Compound & Symmetry & Theory & ΔE$_f$ [eV per atom] \\
\hline
Ca$_3$ZnO$_4$ & Cmmm & DFT (r2SCAN) & -2.74 \\
ScAg$_4$ & I4/m & DFT (r2SCAN) & -0.19 \\
BaLaFeTiO6 & F-43m & r2SCAN+U & -3.08 \\
RbCuAuBr6 & P1 & r2SCAN+rVV10 & -0.64 \\
LaYPdCu & Amm2 & DFT (r2SCAN) & -0.53 \\
Cs$_3$NaCr$_2$Br$_9$ & P-3m1 & r2SCAN+U+rVV10 & -1.54 \\
Cu$_6$RhF$_{12}$ & R-3 & r2SCAN+U & -1.64 \\
Rb2K4Au2O & I4/mmm & DFT (r2SCAN) & -0.49 \\
Ba2CeYO5 & Cmc21 & r2SCAN+U & -3.34 \\
SrMgAu11 & C2/m & DFT (r2SCAN) & -0.32 \\
BaRh$_6$Ge$_4$ & P-6m2 & DFT (r2SCAN) & -0.62 \\
NbPd$_2$Pt$_2$ & C2/m & DFT (r2SCAN) & -0.50 \\